Q: What does r2SCAN meta-GGA give for Cd₃Ti₄ in I4/mmm, No. 139?
A: The volume is 18 A^3/atom.

Task: estimate the r²SCAN+rVV10 result for ordered Mg₀.₇₅Zn₀.₂₅S in Pmn2₁, No. 31.
Answer: rigidity modulus 23 GPa and tensile modulus 61 GPa